DFT results

1. V2Mo2O11 (R-3m), -1% uniaxial strain parallel to [0001]: r2SCAN+D3(BJ)-ATM electron effective mass m* 0.69 m_e